Calculated properties

amorphous oxide with a metal composition of In:Ga:Zn = 1:4:1, O atom (neighbours Ga at 1.83 Å (which has 3 O), Ga at 1.86 Å (4 O), Zn at 1.99 Å (4 O); 2.99 Å from the defect) at an O vacancy (charge +1; the missing O was bonded to 3 Ga; nearest metals Ga at 1.8 Å, Ga at 2.4 Å, Ga at 2.8 Å, Ga at 2.9 Å and Ga at 3.1 Å)
functional: HSE06 on r²SCAN geometries
remark: not checked against measurements; a learned potential made the glass; this form is never the stable one in HSE06
isotropic ¹⁷O hyperfine constant a_iso: -47.9 MHz
smallest-magnitude ¹⁷O A-tensor principal component: -36.3 MHz
¹⁷O hyperfine principal value (intermediate in magnitude): -37.1 MHz
largest-magnitude principal value of the ¹⁷O hyperfine tensor: -70.3 MHz

4H-carborundum, defect pair of substitutional As on the Si site and substitutional O on the C site (AsSi–OC), 4H polytype, charge +2, spin 1/2, on the hexagonal site of C and the quasi-cubic site of Si, about Cs symmetry, nucleus: As with 3 C at 1.90 Å, part of the defect and with the most spin
functional: DFT-HSE06
remark: the isotropic part lacks core polarization; in a test radical the isotropic part was over 25% off the all-electron value
isotropic part of the ⁷⁵As hyperfine interaction: 1023 MHz
⁷⁵As anisotropic hyperfine constant b (A∥ = a + 2b): 203 MHz

thermal (plasma-free) ALD of Mo on Mo(321), MoO₂Br₂ + H₂ chemistry, doses: 10 Pa for 2 s then 100 Pa for 10 s, with 5 s purges
functional: a mean-field microkinetic model on rev-vdW-DF2 (worse than guessing on published processes)
remark: this model missed its lab check; every site acts as a step edge in the model; saturation is unsure, as dense layers rebuild the surface; no growth of Mo, with solid MoO2 favoured; that may be false, as this functional puts deposition too far uphill
net GPC (Mo, 100 °C): 0.00 atoms/nm²
net GPC (Mo, 300 °C): 0.00 atoms/nm²
net GPC (Mo, 400 °C): 0.032 atoms/nm²

wurtzite indium mononitride, O in an interstitial position (Oᵢ)
functional: r²SCAN with HSE06 band edges
remark: an unsure finite-size correction; a charge may not be stable; a lower state may be missing; this method missed its lab check
(2+/1+) charge transition level above the VBM: 0.11 eV
(2+/1+) charge transition level below the CBM: 0.57 eV

an O vacancy in amorphous InGaZnO4 of low density (5.24 g/cm³), mean over sites
functional: DD-PBE0
remark: a learned potential made the glass; not checked against measurements
(2+/0) charge transition level below the CBM: 0.72 eV
CTL (+2/0) depth from the CBM, including any downhill hop at each charge: 0.57 eV
+2/0 thermodynamic charge-state transition level below the conduction band minimum, one site for both charges: 0.77 eV

adsorbed Ta cluster of size n = 6 on Ir(111), best structure from the search, no reaction with the substrate
functional: r²SCAN+rVV10
remark: this method missed its lab check; a larger cell may hold a lower, longer shape; rests on an intact structure that is metastable against reacting with the surface; the program warned about an electronic state
E_frag (4 + 2 atoms, fragments adsorbed): 0.30 eV

gas-phase electron-impact dissociative ionization TeOBr₂ + e⁻ → O⁺ + TeBr₂ + 2e⁻
functional: r²SCAN-D4//ωB97X-D3(BJ)
remark: not checked against measurements
E_th (thermochemical, 0 K): 17.54 eV

AlMe3 adsorbed on α-cristobalite SiO2(101) with 4.9 Si-H per nm², molecularly adsorbed at 0.61 per nm²
functional: r²SCAN+rVV10
net Bader charge of the adsorbate: 0.02 e
vacuum level shift ΔE_vac due to adsorption: 0.36 eV

gaseous RhHF2, name: difluorohydridorhodium
functional: ωB97X-D3(BJ)
harmonic vibrational frequency of mode 1 of 6 (ascending order): 156 1/cm
harmonic vibrational frequency of mode 2 of 6 (ascending order): 192 1/cm
harmonic vibrational frequency of mode 3 of 6 (ascending order): 584 1/cm
harmonic vibrational frequency of mode 4 of 6 (ascending order): 680 1/cm
harmonic vibrational frequency of mode 5 of 6 (ascending order): 718 1/cm
harmonic vibrational frequency of mode 6 of 6 (ascending order): 2246 1/cm

EtSH adsorbed on fluorinated α-Al2O3(0001), with 15.3 bridging F per nm², molecularly adsorbed at 0.73 per nm²
functional: ωB97M-V//r²SCAN+rVV10
remark: not checked against measurements
binding energy to the surface (negative if bound): -0.30 eV

non-polar orthorhombic (Pbcn) HfO2 with Lu on 3.12% of the cation sites and Ta on 3.12% of the cation sites, stress-free, one quasi-random Hf30LuTaO64 cell
functional: DFT-r2SCAN
remark: not checked against measurements
shortest cell edge in the pseudocubic setting: 4.907 Å
b_pc (a_pc ≤ b_pc ≤ c_pc): 5.224 Å
longest cell edge in the pseudocubic setting: 5.742 Å

α-SnO (P4/nmm), interstitial As
functional: DD-RSH-CAM
As–Sn nearest-neighbour bond length for charge 0: 2.41 Å
As–Sn nearest-neighbour bond length for charge -1: 2.36 Å

fluorinated m-HfO₂(1̄11) slab with 18.3 F atoms per nm² of surface, F atom (bonded to C; one of 6 alike) of intact adsorbed hexafluoroacetylacetone (enol), coverage 0.76 × 10¹⁴ cm⁻²
functional: r²SCAN+rVV10
remark: the surface is metastable, as it has a lower form; a bond of the surface opens
F-C bond distance: 1.33 Å
z − z(top heavy atom of the adsorbate-free surface): 2.2 Å

rutile tin(IV) oxide, Sn vacancy (VSn), charge -3, spin 1/2, about C1 symmetry, nucleus: Sn with 6 O at 1.96 to 2.11 Å, 3.84 Å from the atom with the most spin
functional: DFT-HSE06
remark: the isotropic part lacks core polarization
isotropic ¹¹⁹Sn hyperfine coupling constant A_iso: 12.1 MHz
axial component b of the tin-119 hyperfine tensor (A∥ = A_iso + 2b): -0.50 MHz

O-site vacancy in 1:5 In:Ga amorphous oxide (cation atomic ratio), 180-atom model no. 5
functional: HSE06 + transition-state theory with r²SCAN prefactors
remark: a learned potential made the glass; not checked against measurements
log D (base 10, D in cm²/s) for the +2 charge state at 100 °C: -21.2
log D (base 10, D in cm²/s) for the +2 charge state at 200 °C: -16.9
log D (base 10, D in cm²/s) for the +2 charge state at 300 °C: -14.2
log D (base 10, D in cm²/s) for the +2 charge state at 400 °C: -12.3

amorphous oxide with a metal composition of In:Ga:Zn = 1:3:2, Ga atom (bonded to 4 O; 3.93 Å from the defect) at interstitial H (charge -1; as H on metal; nearest metals Zn at 1.7 Å, Zn at 2.1 Å, Ga at 2.5 Å, In at 3.2 Å and Zn at 3.4 Å)
functional: HSE06 on r²SCAN geometries
remark: such values missed their lab check; a learned potential made the glass; usually not the lowest form at this charge
⁷¹Ga C_Q: -22.3 MHz